First-principles data

HSE06 on r2SCAN geometries run on a-InGaZnO4 obtained at a quenching rate of 270 K ps⁻¹, O vacancy holding one H (charge 0; as H on metal; the missing O was bonded to 1 In, 1 Ga and 2 Zn; nearest metals Ga at 1.9 Å, Zn at 2.4 Å, Zn at 2.5 Å, In at 2.9 Å and Ga at 3.4 Å) (remark: not checked against measurements; a learned potential made the glass; this form is never the stable one in HSE06) finished: standard deviation σ of the entire In, Ga and H hyperfine pattern in ESR = 663.7 mT, square root of the second central moment of the full EPR spectrum due to In, Ga and H hyperfine interactions without the nucleus contributing most = 9.2 mT, spin-density participation ratio normalised to a cell of about 170 atoms = 0.024